Relaxed structures from a DFT study of a Ga dangling bond (backed by three N) near the interface of SiO2 on the polar faces of GaN

They can include metastable forms and reference structures, such as a clean host or a free molecule. Learned potentials proposed many of the starting structures, and made any amorphous part.

A reaction's end (Ga79H7N75O73SSi33, net moment 1 μB), relaxed in r2SCAN:
268
Lattice="11.4786 0 0 -0.4415 11.4701 0 0.483 -0.349 25.1699" pbc="T T T"
N 2.265 8.843 0.427
N 8.421 7.196 0.504
N 4.554 11.099 0.592
N 9.339 4.174 0.687
N 6.212 4.87 0.737
N 3.187 5.724 0.697
N 0.08 6.472 0.695
N 5.375 7.997 0.673
N 1.841 0.448 0.838
N 0.968 3.457 0.835
N 10.666 9.55 0.814
N 7.677 10.341 0.83
N 10.271 1.181 0.9
N 7.154 1.913 0.889
N 4.066 2.711 0.958
Ga 1.842 7.049 1.25
Ga 10.213 7.721 1.243
Ga 4.035 9.333 1.208
Ga 3.674 0.869 1.336
Ga 11.082 4.729 1.346
Ga 7.974 5.423 1.261
Ga 7.157 8.537 1.32
Ga 0.984 10.076 1.31
Ga 6.716 0.1 1.378
Ga 8.931 2.422 1.428
Ga 2.72 3.986 1.421
Ga 4.958 6.19 1.363
Ga 0.521 1.693 1.493
Ga 5.837 3.173 1.517
Ga 9.41 10.877 1.48
N 8.007 5.473 3.248
N 1.85 7.019 3.233
N 10.2 7.749 3.229
N 4.045 9.293 3.205
N 6.701 0.099 3.336
N 3.628 0.867 3.316
N 11.096 4.701 3.303
N 4.938 6.232 3.303
N 7.139 8.514 3.27
N 0.971 10.044 3.269
N 0.532 1.656 3.411
N 8.897 2.417 3.379
N 5.817 3.17 3.429
N 2.717 3.955 3.353
N 9.364 10.822 3.401
Ga 3.168 5.744 3.939
Ga 0.07 6.499 3.891
Ga 8.455 7.237 3.928
Ga 5.364 8.024 3.916
Ga 2.301 8.787 3.912
Ga 10.686 9.514 3.927
Ga 4.492 11.055 3.948
Ga 1.862 0.352 3.951
Ga 10.232 1.146 4.009
Ga 7.135 1.877 4.005
Ga 4.032 2.655 3.991
Ga 0.951 3.454 3.984
Ga 9.325 4.218 3.951
Ga 6.264 4.972 3.978
Ga 7.582 10.292 3.964
N 1.837 0.342 5.903
N 7.109 1.88 5.942
N 4.02 2.656 5.94
N 0.946 3.432 5.915
N 9.314 4.212 5.901
N 6.247 4.964 5.927
N 3.179 5.72 5.887
N 0.071 6.487 5.863
N 8.446 7.241 5.89
N 5.37 8.012 5.889
N 2.302 8.783 5.871
N 10.68 9.515 5.876
N 7.572 10.288 5.919
N 4.487 11.052 5.909
N 10.219 1.126 5.952
Ga 3.596 0.856 6.543
Ga 0.529 1.638 6.535
Ga 8.876 2.42 6.524
Ga 11.091 4.695 6.517
Ga 1.854 6.993 6.488
Ga 10.211 7.751 6.525
Ga 0.954 10.028 6.532
Ga 9.353 10.779 6.529
Ga 6.69 0.092 6.568
Ga 5.792 3.179 6.564
Ga 2.701 3.951 6.557
Ga 7.997 5.473 6.585
Ga 4.929 6.235 6.573
Ga 7.13 8.509 6.566
Ga 4.058 9.276 6.564
N 8.851 2.417 8.45
N 1.878 6.981 8.415
N 6.688 0.091 8.527
N 3.574 0.849 8.49
N 0.524 1.626 8.483
N 5.768 3.181 8.516
N 2.671 3.952 8.506
N 11.081 4.667 8.461
N 7.974 5.465 8.548
N 4.933 6.227 8.541
N 10.198 7.742 8.481
N 7.136 8.509 8.534
N 4.07 9.271 8.541
N 0.943 10.007 8.49
N 9.365 10.757 8.481
Ga 10.188 1.126 8.984
Ga 0.104 6.47 8.982
Ga 1.813 0.318 9.135
Ga 7.099 1.903 9.13
Ga 3.982 2.656 9.109
Ga 9.312 4.179 9.124
Ga 2.276 8.737 9.106
Ga 4.467 11.089 9.146
Ga 0.919 3.41 9.158
Ga 6.213 4.937 9.245
Ga 3.162 5.718 9.18
Ga 8.447 7.235 9.202
Ga 5.401 7.984 9.212
Ga 10.683 9.488 9.181
Ga 7.601 10.296 9.164
N 0.177 6.466 10.845
N 10.129 1.127 10.864
N 3.914 2.648 11.013
N 2.312 8.727 11.046
N 1.763 0.284 11.089
N 7.07 1.912 11.067
N 9.302 4.17 11.066
N 3.186 5.714 11.12
N 7.655 10.328 11.111
N 0.842 3.371 11.196
N 6.181 4.912 11.249
N 8.449 7.226 11.186
N 5.43 8.012 11.244
N 10.719 9.423 11.249
N 4.426 11.109 11.152
Ga 4.052 9.284 11.49
Ga 0.356 1.511 11.589
Ga 11.055 4.791 11.591
Ga 9.462 10.853 11.65
Ga 6.704 0.134 11.707
Ga 8.853 2.378 11.651
Ga 10.295 7.534 11.656
Ga 3.505 0.928 11.757
Ga 5.675 3.081 11.75
Ga 2.668 3.945 11.824
Ga 7.973 5.407 11.805
Ga 1.837 6.948 11.776
Ga 1.042 9.958 11.849
Ga 7.219 8.588 11.905
Ga 4.887 6.215 11.959
O 10.643 6.019 13.045
O 10.96 0.323 13.151
O 5.095 2.273 13.314
H 1.638 6.97 13.289
O 8.988 2.053 13.434
O 6.677 -0.115 13.467
O 8.215 5.328 13.599
O 1.653 9.834 13.591
H 2.135 2.46 13.661
O 7.422 8.975 13.691
H 1.267 0.632 13.779
O 4.857 6.287 13.791
S 2.497 1.171 13.966
Si 9.859 0.974 14.238
Si 9.643 5.6 14.267
Si 7.119 10.403 14.412
O 8.549 11.167 14.749
O 3.314 8.11 14.824
Si 5.158 2.591 14.889
Si 2.506 9.499 14.921
O 6.291 3.74 14.998
O 10.223 4.303 15.025
O 3.663 10.632 15.043
Si 4.012 6.68 15.109
O 2.783 5.616 15.321
O 9.713 6.881 15.268
O 10.687 1.721 15.421
O 3.737 3.191 15.409
O 1.104 3.512 15.688
O 5.478 1.283 15.788
O 6.207 10.324 15.762
Si 11.001 3.234 15.948
Si 2.574 4.153 15.971
Si 4.839 11.156 16.03
O 7.508 5.918 16.123
O 1.594 9.522 16.248
Si 6.95 4.39 16.298
O 4.868 6.769 16.528
Si 8.658 7.033 16.473
O 8.307 8.61 16.667
O 8.072 3.354 16.807
O 10.606 9.953 16.891
O 5.785 4.494 17.427
O 10.517 3.348 17.51
Si 0.604 9.613 17.504
Si 9.124 9.733 17.522
O 4.355 10.873 17.546
O 2.67 4.261 17.552
O 8.233 11.071 17.729
Si 5.386 6.002 17.892
O 9.261 6.579 17.905
Si 8.996 3.264 18.135
O 0.599 8.197 18.313
O 1.079 10.809 18.513
O 6.725 6.525 18.705
O 8.721 1.897 18.936
Si 2.858 4.968 18.971
O 4.171 5.927 18.951
O 9.454 9.245 19.038
Si 5.004 -0.117 19.076
Si 8.137 0.394 19.058
O 8.544 4.464 19.14
Si 8.263 6.068 19.086
O 6.545 0.35 19.202
O 4.114 1.219 19.324
O 1.568 5.878 19.303
Si 1.067 7.375 19.638
Si 1.317 -0.066 20.02
O 3.058 3.733 19.969
O 4.152 10.095 20.044
O 1.71 1.498 20.175
Si 3.203 2.163 20.284
O 2.318 8.175 20.263
Si 9.547 10.153 20.385
O 8.27 11.136 20.395
O 10.823 11.139 20.44
O 8.673 6.726 20.49
O 11.308 7.188 20.687
Si 2.963 9.477 20.976
O 1.826 10.627 21.068
Si 9.854 7.428 21.345
O 9.609 9.02 21.521
O 3.937 2.212 21.716
O 5.342 0.039 22.326
O 3.268 8.995 22.507
Si 4.811 1.462 22.826
O 9.703 6.778 22.851
O 5.735 8.942 23.391
O 4.907 4.468 23.482
O 11.043 4.564 23.528
O 2.307 5.019 23.538
O 1.14 7.618 23.465
O 6.017 2.223 23.607
O 9.742 2.215 23.601
O 8.342 4.411 23.61
O 6.965 6.552 23.637
O 1.089 1.18 23.716
O 7.757 -0.256 23.793
O 4.254 6.9 23.779
O 8.307 8.627 23.804
Si 2.271 8.698 23.775
O 9.882 10.648 23.825
Ga 5.572 10.677 23.773
O 3.672 0.983 23.95
Ga 0.742 5.879 23.905
Si 8.518 7.044 23.932
O 1.568 10.175 23.867
Si 9.763 3.754 24.031
Ga 6.583 3.997 23.962
Ga 10.823 0.888 24.098
Si 3.754 5.369 24.069
Si 5.718 7.54 24.07
Si 2.267 0.253 24.246
Si 8.414 10.159 24.231
H 7.602 1.532 25.033
H 1.46 3.05 24.981
H 11.097 9.325 24.968
H 4.641 2.391 25.114

A reaction's end (Ga79H7N75O73SSi33, net moment 1 μB), relaxed in r2SCAN:
268
Lattice="11.4786 0 0 -0.4415 11.4701 0 0.483 -0.349 25.1699" pbc="T T T"
N 2.295 8.884 0.423
N 8.456 7.24 0.498
N 4.598 11.142 0.583
N 9.375 4.218 0.681
N 6.247 4.918 0.724
N 3.221 5.771 0.696
N 0.111 6.515 0.698
N 5.409 8.047 0.666
N 1.885 0.496 0.843
N 1.007 3.509 0.831
N 10.706 9.598 0.81
N 7.723 10.384 0.821
N 10.313 1.223 0.887
N 7.193 1.959 0.873
N 4.107 2.763 0.944
Ga 8.01 5.469 1.248
Ga 1.875 7.097 1.241
Ga 10.248 7.772 1.235
Ga 4.07 9.381 1.198
Ga 3.722 0.919 1.317
Ga 11.116 4.776 1.342
Ga 7.195 8.584 1.31
Ga 1.022 10.125 1.307
Ga 6.76 0.146 1.362
Ga 8.972 2.466 1.409
Ga 2.761 4.036 1.417
Ga 4.996 6.239 1.35
Ga 0.561 1.745 1.48
Ga 5.88 3.222 1.502
Ga 9.452 10.924 1.474
N 8.055 5.538 3.238
N 1.895 7.088 3.224
N 10.244 7.82 3.225
N 4.089 9.356 3.2
N 6.752 0.161 3.324
N 3.684 0.93 3.302
N 11.14 4.766 3.302
N 4.985 6.297 3.292
N 7.186 8.577 3.263
N 1.018 10.108 3.266
N 0.581 1.722 3.398
N 8.946 2.478 3.36
N 5.872 3.232 3.415
N 2.767 4.021 3.352
N 9.413 10.884 3.397
Ga 1.916 0.42 3.929
Ga 9.366 4.277 3.938
Ga 3.214 5.818 3.924
Ga 0.116 6.57 3.874
Ga 8.503 7.302 3.92
Ga 5.411 8.09 3.904
Ga 2.348 8.854 3.909
Ga 10.736 9.582 3.931
Ga 4.545 11.119 3.937
Ga 10.282 1.213 3.991
Ga 7.191 1.94 3.99
Ga 4.089 2.718 3.972
Ga 0.997 3.518 3.973
Ga 6.312 5.037 3.96
Ga 7.632 10.356 3.954
N 0.123 6.581 5.844
N 1.904 0.425 5.877
N 10.28 1.208 5.929
N 7.179 1.956 5.929
N 4.094 2.733 5.922
N 0.998 3.512 5.908
N 9.359 4.281 5.889
N 6.301 5.044 5.91
N 3.23 5.821 5.873
N 8.503 7.319 5.889
N 5.426 8.092 5.878
N 2.353 8.866 5.872
N 10.742 9.606 5.889
N 7.632 10.365 5.911
N 4.549 11.128 5.904
Ga 3.655 0.936 6.523
Ga 0.588 1.701 6.512
Ga 8.944 2.485 6.53
Ga 5.872 3.257 6.544
Ga 2.771 4.041 6.501
Ga 11.134 4.795 6.477
Ga 1.896 7.083 6.49
Ga 10.268 7.838 6.521
Ga 1.025 10.129 6.534
Ga 9.407 10.878 6.524
Ga 6.755 0.173 6.557
Ga 8.049 5.548 6.572
Ga 4.989 6.317 6.556
Ga 7.184 8.592 6.554
Ga 4.113 9.352 6.555
N 2.764 4.063 8.435
N 11.115 4.799 8.408
N 1.906 7.09 8.432
N 6.765 0.185 8.515
N 3.654 0.949 8.474
N 0.604 1.693 8.453
N 8.934 2.478 8.462
N 5.875 3.27 8.501
N 8.028 5.546 8.541
N 5.003 6.318 8.528
N 10.255 7.856 8.49
N 7.188 8.601 8.525
N 4.127 9.354 8.533
N 1.036 10.147 8.501
N 9.42 10.884 8.472
Ga 4.08 2.764 9.022
Ga 0.974 3.518 8.992
Ga 0.142 6.567 9.016
Ga 10.292 1.224 9.059
Ga 9.37 4.249 9.101
Ga 3.223 5.833 9.13
Ga 2.331 8.848 9.128
Ga 10.756 9.644 9.122
Ga 4.547 11.175 9.108
Ga 1.916 0.451 9.195
Ga 7.183 1.982 9.156
Ga 8.488 7.319 9.164
Ga 5.455 8.073 9.212
Ga 7.671 10.387 9.159
Ga 6.272 5.026 9.254
N 4.034 2.803 10.923
N 0.922 3.54 10.889
N 0.147 6.59 10.936
N 10.301 1.233 10.956
N 9.352 4.213 11.025
N 7.147 1.981 11.121
N 3.226 5.841 11.072
N 2.361 8.845 11.075
N 10.811 9.618 11.12
N 7.732 10.399 11.096
N 4.535 11.199 11.082
N 1.951 0.463 11.234
N 8.497 7.31 11.178
N 6.24 5.006 11.294
N 5.469 8.089 11.25
Ga 10.304 7.826 11.416
Ga 2.686 4.051 11.485
Ga 11.105 4.818 11.524
Ga 4.117 9.396 11.487
Ga 6.797 0.176 11.722
Ga 3.752 1.088 11.72
Ga 0.527 1.756 11.672
Ga 8.961 2.429 11.737
Ga 9.513 10.95 11.708
Ga 5.747 3.158 11.764
Ga 8.073 5.465 11.795
Ga 1.872 7.064 11.798
Ga 7.256 8.67 11.9
Ga 1.088 10.112 11.895
Ga 4.909 6.304 11.992
O 4.847 2.103 13.238
H 0.85 2.3 13.217
O 11.087 5.293 13.31
H 1.732 6.933 13.306
O 10.652 -0.128 13.36
O 6.084 11.146 13.413
O 8.963 1.917 13.481
O 8.447 5.16 13.528
S 2.04 3.646 13.597
H 0.925 4.511 13.589
O 1.451 9.681 13.617
O 7.459 8.924 13.694
O 4.705 6.288 13.822
Si 9.829 5.278 14.338
Si 9.725 0.776 14.355
Si 6.972 10.283 14.454
Si 5.039 2.358 14.874
O 6.167 3.543 14.913
Si 2.327 9.437 14.938
O 3.116 8.016 14.986
O 3.457 10.614 14.957
O 8.217 11.188 14.996
Si 3.908 6.615 15.204
O 9.795 6.653 15.232
O 10.084 4.059 15.345
O 10.624 1.495 15.513
O 2.83 5.408 15.527
O 3.673 2.816 15.598
O 5.535 1.06 15.682
O 5.946 10.027 15.7
O 7.497 5.721 16.001
Si 4.669 10.989 15.976
O 1.015 3.317 16.086
Si 2.556 3.89 16.111
Si 10.915 2.955 16.17
Si 6.862 4.225 16.219
O 1.45 9.534 16.277
Si 8.672 6.81 16.392
O 4.834 6.757 16.571
O 8.295 8.386 16.6
O 7.905 3.16 16.832
O 10.459 9.907 16.917
O 5.682 4.418 17.317
Si 0.464 9.606 17.525
Si 8.983 9.565 17.499
O 4.128 10.816 17.488
O 10.348 3.008 17.7
O 2.807 4.003 17.676
O 7.996 10.832 17.744
O 9.217 6.341 17.85
Si 5.334 5.902 17.884
Si 8.792 3.042 18.192
O 0.51 8.195 18.348
O 0.935 10.816 18.519
O 6.694 6.394 18.668
Si 4.773 -0.16 19.018
O 8.459 1.69 18.989
Si 2.821 4.864 19.011
O 4.16 5.794 18.994
O 9.329 9.081 19.017
Si 7.915 0.177 19.064
O 1.521 5.818 19.135
Si 8.214 5.901 19.055
O 6.329 0.188 19.187
O 8.389 4.287 19.165
O 3.941 1.216 19.27
Si 1.012 7.281 19.592
Si 1.137 -0.144 20.049
O 3.898 10.093 20.013
O 2.849 3.7 20.12
O 1.615 1.382 20.323
Si 3.081 2.116 20.326
O 2.278 8.01 20.278
Si 9.406 10.025 20.344
O 8.659 6.579 20.447
O 8.056 10.904 20.392
O 10.607 11.111 20.37
O 11.281 7.039 20.663
Si 2.793 9.381 20.959
O 1.538 10.399 21.071
Si 9.824 7.312 21.297
O 9.588 8.906 21.478
O 3.939 2.165 21.69
O 5.376 0.045 22.312
O 3.225 8.982 22.482
Si 4.844 1.468 22.803
O 9.683 6.736 22.834
O 5.75 8.971 23.372
O 4.92 4.486 23.488
O 11.077 4.585 23.524
O 2.328 5.07 23.542
O 1.109 7.669 23.5
O 6.047 2.249 23.57
O 9.776 2.24 23.604
O 8.364 4.421 23.608
O 6.986 6.582 23.64
O 1.135 1.227 23.721
O 7.799 -0.225 23.787
O 4.285 6.93 23.776
Si 2.265 8.731 23.782
O 8.342 8.659 23.796
Ga 5.616 10.705 23.758
O 9.926 10.676 23.803
Ga 6.605 4.021 23.943
Ga 0.756 5.916 23.903
Si 8.539 7.074 23.926
O 1.596 10.22 23.883
O 3.722 1.003 23.955
Si 9.792 3.782 24.024
Ga 10.867 0.917 24.082
Si 3.779 5.406 24.067
Si 5.743 7.577 24.063
Si 8.459 10.192 24.219
Si 2.309 0.296 24.253
H 7.644 1.576 25.016
H 1.499 3.108 24.976
H 11.138 9.373 24.964
H 4.675 2.446 25.099

A reaction's end (Ga79H7N75O73SSi33, net moment 1 μB), relaxed in r2SCAN:
268
Lattice="11.4786 0 0 -0.4415 11.4701 0 0.483 -0.349 25.1699" pbc="T T T"
N 2.315 8.856 0.418
N 8.47 7.212 0.503
N 4.609 11.125 0.582
N 9.398 4.191 0.684
N 6.268 4.89 0.731
N 3.242 5.742 0.696
N 0.133 6.485 0.701
N 5.427 8.022 0.666
N 1.9 0.468 0.838
N 1.028 3.476 0.834
N 10.722 9.567 0.808
N 7.734 10.366 0.828
N 10.331 1.197 0.891
N 7.215 1.934 0.879
N 4.13 2.732 0.953
Ga 1.897 7.067 1.246
Ga 10.269 7.74 1.24
Ga 4.088 9.357 1.194
Ga 3.734 0.891 1.33
Ga 8.033 5.439 1.258
Ga 7.213 8.559 1.313
Ga 1.041 10.094 1.302
Ga 6.773 0.123 1.368
Ga 8.994 2.439 1.422
Ga 2.782 4.004 1.419
Ga 11.139 4.744 1.35
Ga 5.016 6.212 1.354
Ga 0.579 1.713 1.488
Ga 5.901 3.194 1.511
Ga 9.47 10.896 1.474
N 8.084 5.491 3.247
N 1.921 7.039 3.229
N 10.272 7.772 3.228
N 4.116 9.314 3.193
N 6.78 0.121 3.328
N 3.702 0.889 3.311
N 11.168 4.72 3.31
N 5.012 6.253 3.297
N 7.215 8.535 3.263
N 1.041 10.065 3.262
N 0.604 1.68 3.407
N 8.976 2.437 3.372
N 5.897 3.189 3.425
N 2.79 3.977 3.353
N 9.44 10.845 3.395
Ga 1.933 0.373 3.94
Ga 3.242 5.768 3.932
Ga 0.142 6.521 3.887
Ga 8.53 7.256 3.925
Ga 5.44 8.047 3.901
Ga 2.374 8.809 3.901
Ga 10.758 9.537 3.929
Ga 4.571 11.074 3.931
Ga 10.308 1.166 4.008
Ga 7.221 1.898 4
Ga 4.111 2.678 3.979
Ga 1.026 3.474 3.986
Ga 9.398 4.233 3.958
Ga 6.343 4.994 3.969
Ga 7.663 10.313 3.957
N 1.919 0.364 5.891
N 10.313 1.148 5.949
N 7.219 1.904 5.938
N 4.117 2.682 5.93
N 1.034 3.455 5.923
N 9.402 4.224 5.913
N 6.342 4.988 5.919
N 3.265 5.748 5.885
N 0.156 6.512 5.861
N 8.535 7.258 5.89
N 5.465 8.034 5.872
N 2.386 8.805 5.858
N 10.763 9.542 5.88
N 7.674 10.308 5.912
N 4.584 11.069 5.89
Ga 6.793 0.112 6.547
Ga 3.687 0.871 6.504
Ga 0.614 1.655 6.539
Ga 5.901 3.199 6.543
Ga 2.796 3.976 6.539
Ga 11.175 4.724 6.515
Ga 1.935 7.022 6.48
Ga 10.297 7.777 6.527
Ga 4.147 9.291 6.54
Ga 1.041 10.05 6.528
Ga 8.985 2.428 6.557
Ga 8.091 5.493 6.593
Ga 5.027 6.261 6.551
Ga 7.224 8.534 6.558
Ga 9.447 10.814 6.552
N 3.685 0.862 8.438
N 1.963 7.014 8.416
N 6.811 0.114 8.494
N 0.633 1.653 8.489
N 8.991 2.415 8.494
N 5.9 3.2 8.495
N 2.788 3.98 8.506
N 11.171 4.705 8.463
N 5.044 6.254 8.522
N 10.293 7.77 8.481
N 7.241 8.535 8.525
N 4.169 9.276 8.509
N 1.043 10.029 8.481
N 9.474 10.806 8.508
N 8.078 5.482 8.563
Ga 4.122 2.647 9.03
Ga 0.19 6.506 9.001
Ga 1.935 0.339 9.126
Ga 10.336 1.141 9.11
Ga 7.222 1.911 9.13
Ga 1.004 3.442 9.103
Ga 9.413 4.19 9.149
Ga 3.274 5.778 9.122
Ga 2.377 8.774 9.103
Ga 4.587 11.099 9.076
Ga 6.311 4.958 9.239
Ga 8.547 7.265 9.208
Ga 5.51 8.011 9.2
Ga 10.777 9.521 9.196
Ga 7.709 10.321 9.171
N 4.07 2.643 10.945
N 0.264 6.503 10.872
N 1.924 0.293 11.047
N 10.369 1.157 11.024
N 4.587 11.109 11.019
N 7.202 1.921 11.063
N 9.418 4.171 11.097
N 3.298 5.751 11.101
N 2.432 8.745 11.057
N 7.761 10.346 11.108
N 0.999 3.466 11.163
N 6.267 4.938 11.246
N 8.542 7.257 11.194
N 5.532 8.02 11.233
N 10.809 9.448 11.211
Ga 2.814 3.959 11.352
Ga 4.183 9.325 11.455
Ga 11.15 4.838 11.622
Ga 6.814 0.135 11.684
Ga 0.637 1.589 11.698
Ga 8.993 2.364 11.715
Ga 5.818 3.095 11.742
Ga 10.383 7.586 11.671
Ga 3.719 0.886 11.778
Ga 8.07 5.43 11.781
Ga 1.932 6.985 11.781
Ga 1.122 9.988 11.799
Ga 9.54 10.846 11.765
Ga 7.305 8.623 11.929
Ga 4.994 6.256 11.983
O 10.676 6.012 13.094
H 2.772 1.137 13.34
O 5.117 2.309 13.258
H 1.746 6.894 13.289
O 6.032 11.224 13.393
O 10.473 -0.161 13.469
O 8.862 1.968 13.474
O 8.196 5.361 13.579
O 1.414 9.746 13.597
O 7.392 8.998 13.728
O 4.749 6.366 13.798
H 1.136 0.137 13.946
S 1.392 1.468 13.913
Si 9.617 5.595 14.281
Si 9.577 0.846 14.392
Si 6.879 10.366 14.463
Si 4.996 2.584 14.838
O 3.193 8.158 14.906
Si 2.303 9.512 14.924
O 6.063 3.786 15.042
O 10.099 4.258 15.032
O 3.325 10.773 15.022
O 8.514 -0.169 15.082
Si 3.892 6.708 15.131
O 3.487 3.101 15.209
O 2.695 5.586 15.3
O 9.64 6.856 15.307
O 10.472 1.674 15.505
O 5.321 1.277 15.736
O 5.82 10.179 15.689
O 0.93 3.565 15.839
Si 10.83 3.192 16.002
Si 2.454 4.115 15.95
Si 4.569 11.166 15.99
O 7.396 5.891 16.118
O 1.387 9.521 16.244
Si 6.803 4.379 16.325
Si 8.545 7.001 16.48
O 4.736 6.755 16.56
O 8.161 8.572 16.67
O 7.902 3.308 16.809
O 10.42 9.984 16.914
O 2.756 4.19 17.512
O 5.681 4.498 17.489
Si 0.423 9.64 17.511
Si 8.941 9.715 17.532
O 4.132 10.914 17.523
O 10.331 3.33 17.556
O 8.012 11.015 17.773
Si 5.264 6.004 17.932
O 9.136 6.548 17.92
Si 8.807 3.228 18.156
O 0.444 8.224 18.319
O 0.918 10.836 18.512
O 6.603 6.55 18.73
Si 2.755 4.929 18.935
O 8.537 1.862 18.963
O 4.059 5.903 19.003
O 9.293 9.219 19.043
Si 4.819 -0.102 19.052
Si 7.952 0.359 19.093
O 8.352 4.44 19.146
O 1.439 5.85 19.134
Si 8.132 6.053 19.101
O 6.361 0.335 19.218
O 3.949 1.243 19.302
Si 0.962 7.334 19.573
Si 1.165 -0.103 20.046
O 2.843 3.717 19.982
O 3.971 10.108 20.012
O 2.244 8.078 20.212
O 1.609 1.435 20.303
Si 3.078 2.159 20.319
Si 9.399 10.135 20.383
O 8.098 11.091 20.423
O 10.651 11.155 20.424
O 8.585 6.691 20.505
O 11.234 7.131 20.654
Si 2.827 9.407 20.93
O 1.617 10.477 21.055
Si 9.79 7.4 21.321
O 9.539 8.992 21.505
O 3.922 2.234 21.695
O 5.355 0.065 22.306
O 3.235 8.95 22.443
Si 4.828 1.495 22.795
O 9.698 6.773 22.839
O 5.733 8.969 23.382
O 4.947 4.491 23.478
O 11.084 4.582 23.518
O 2.346 5.044 23.542
O 1.134 7.645 23.492
O 6.049 2.249 23.563
O 9.789 2.227 23.602
O 8.385 4.421 23.615
O 6.989 6.566 23.636
O 1.136 1.192 23.714
Ga 5.61 10.712 23.746
O 7.799 -0.242 23.784
O 4.286 6.922 23.781
O 8.32 8.639 23.819
Si 2.298 8.703 23.764
O 9.924 10.656 23.812
O 3.713 1.024 23.947
Ga 6.624 4.014 23.95
Ga 0.777 5.895 23.908
Si 8.543 7.054 23.936
O 1.641 10.198 23.869
Si 9.81 3.768 24.028
Ga 10.871 0.896 24.088
Si 3.796 5.39 24.068
Si 5.75 7.567 24.063
Si 2.321 0.277 24.248
Si 8.456 10.174 24.228
H 7.67 1.554 25.023
H 1.519 3.074 24.98
H 11.152 9.336 24.961
H 4.703 2.408 25.108
